DFT results

[r2SCAN] Co4PtIn5 (P4/mmm): 3d orbital population per Co atom (occupied states) = 8.0, normalized first moment of the occupied Co 3d projected density of states about EF = -1.88 eV, 5d orbital population per Pt atom (occupied states) = 9.1, normalized first moment of the occupied Pt 5d projected density of states about EF = -3.60 eV, 5s orbital population per In atom (occupied states) = 1.0, normalized first moment of the occupied In 5s projected density of states about EF = -6.83 eV
[r2SCAN] CaYCu4 (Immm): 4d orbital population per Y atom (occupied states) = 2.2, normalized first moment of the occupied Y 4d projected density of states about EF = -2.36 eV, 3d orbital population per Cu atom (occupied states) = 9.8, normalized first moment of the occupied Cu 3d projected density of states about EF = -3.16 eV